Simulation summary

Compound  Symmetry  Method  Shortest bond length from Cl to its first coordination sphere [Å]  Maximum distance from Cl to its first-shell neighbors [Å]
HfTiCl8  P2  PBE+D3(BJ)  2.182  2.645
Ag2H2PCl  Pm  PBE+D3(BJ)  1.405  1.405
α-MoCl3  C2/m  rVV10  2.394  2.544
AuGaCl4  C2/m  PBE+D3(BJ)  2.358  2.436
Ag3Cu2Cl5  C2/m  DFT (PBEsol)  2.281  2.686